Simulation summary

gaseous RhClBr2⁻, quartet, anion of: dibromochlororhodium / PBE0-D3(BJ)//ωB97X-D3(BJ) (remark: a ground state's spin is unsure) / ΔE$_{elec}$ (doublet − quartet): 0.12 eV
GaN(0001) with a mixed 3:1 OH:H$_2$O termination, one group on every top Ga atom, reaction OH* + aniline → NHPh* + H2O, 1.05 nm² cell / HSE06-D3(BJ)//r²SCAN+rVV10 (remark: not checked against measurements; other bonds change too; the polar slab has an unscreened field; the slab has a lower form) / reaction energy from the separated reactants to the adsorbed products: -0.39 eV / ΔE, separated reactants → separated products: 0.34 eV / desorption energy of the gaseous by-product: 0.73 eV
low-cristobalite SiO$_2$ (101) facet terminated by single silanols at 4.9/nm², O atom (in C2H6AlO3; bonded to O and C; accepting an H bond from O) of the adsorbed product of the step O-AlMe2* + O3 → O-AlMe(CH2-OOOH)* (earlier: AlMe3 monomer binds at O-H and loses Me as CH4), coverage 0.61 per nm² / HSE06 ΔSCF on r²SCAN+rVV10 geometries (remark: its lab check passed, but had no case like this; the product may have lower forms) / O 1s core-electron binding energy (CEBE) from the adsorbate-free substrate's vacuum level on a scale anchored to one measured line: 539.27 eV / O 1s binding energy shift relative to the substrate peak: 1.31 eV
scandium at the Σ5 (210)[001] symmetric tilt grain boundary in fcc rhodium, most stable site, one solute atom per 0.81 nm² / r2SCAN / minimum Sc-Rh distance from the solute: 2.81 Å / net atomic charge of the Sc solute (Bader): 1.63 e / V$_{Vor}$(Sc solute): 16.8 Å3